Hf₄AuHgC₂ [P6̄m2, No. 187]; LAK; energy of formation: -0.66 eV per atom
Tl₄SSe [C2/m, No. 12]; LDA (remark: doubtful: it includes the strain energy of another functional's geometry); energy of formation: -0.31 eV per atom
Mg₂AlBiO₆ [R3, No. 146]; r2SCAN; energy of formation: -2.37 eV per atom
YZrGe [I4/mmm, No. 139]; HSE06 (remark: doubtful: it includes the strain energy of another functional's geometry); energy of formation: -0.78 eV per atom
HfW₃C₂N₂ [C2/m, No. 12]; PET-OMat-S (machine-learned potential); energy of formation: -0.36 eV per atom
WTi₂S₂Te₄ [P3m1, No. 156]; vdW-DF-cx (remark: doubtful: it includes the strain energy of another functional's geometry); energy of formation: -0.60 eV per atom
ZrNb₆C₂N₅ [Imm2, No. 44]; r2SCAN+SOC (remark: doubtful: it includes the strain energy of another functional's geometry); energy of formation: -1.11 eV per atom
BeMnSe₂ [I4̄2d, No. 122]; r2SCAN; energy of formation: -0.92 eV per atom
Mg₄PdAg₂ [R3̄m, No. 166]; WC (remark: doubtful: it includes the strain energy of another functional's geometry); energy of formation: -0.33 eV per atom
Ti2Nb2C3 [C2/m]; PET-MAD-S 1.6 (machine-learned potential); energy of formation: -0.88 eV per atom
CoVAl [I4mm]; PBEsol; energy of formation: -0.34 eV per atom
MoCu3 [Pmmm]; MACE-MPA-0 (machine-learned potential) (remark: doubtful: it relaxed to a cell whose proportions differ from the given one's by over 8%); energy of formation: 0.23 eV per atom
TiNbGe₂Si₂ [F222, No. 22]; LDA; energy of formation: -0.54 eV per atom
Sn4Ge5Si5 [R3m]; rSCAN (remark: doubtful: it includes the strain energy of another functional's geometry); energy of formation: 0.12 eV per atom
WCoNi₂Al₄ [P4/mmm, No. 123]; r2SCAN; energy of formation: -0.36 eV per atom
Mg₃Zn₄S₅Se₂ [R3m, No. 160]; WC (remark: doubtful: it includes the strain energy of another functional's geometry); energy of formation: -1.06 eV per atom